MACE-MPA-0 (machine-learned potential) gives CaInO₂I [C2/m] (remark: without LO-TO splitting) a highest zone-center phonon of 511 cm-1.